Au1 La1 Pd1 Zn1 (space group R3m, No. 160); DFT-PBEsol; incompressibility: 91 GPa